According to B3LYP-D4/C-PCM with 12 explicit outer waters, [Ru(C₆H₄N₃)(H₂O)₅]⁺(aq) (octahedral, singlet, ligand bound by 1 ring N; ligand, in any protonation state: benzotriazole) has a mean coordination bond length ⟨Ru–N(ring)⟩ of 1.995 Å, an average Ru–O distance to the coordinated water molecules of 2.158 Å, a nHB donated to outer-shell waters of 9 and a count of accepted hydrogen bonds from outer-sphere water of 7.

At the B3LYP-D4/C-PCM with 12 explicit outer waters level, the aqueous [Ru(C₂H₃N₃)(H₂O)₅]³⁺ ion (octahedral, doublet, ligand bound by 1 ring N, protonated at ring N; ligand, in any protonation state: 1,2,4-triazole) shows a mean coordination bond length ⟨Ru–N(ring)⟩ of 2.009 Å, an average Ru–O distance to the coordinated water molecules of 2.066 Å, a nHB donated to outer-shell waters of 10 and a count of accepted hydrogen bonds from outer-sphere water of 1.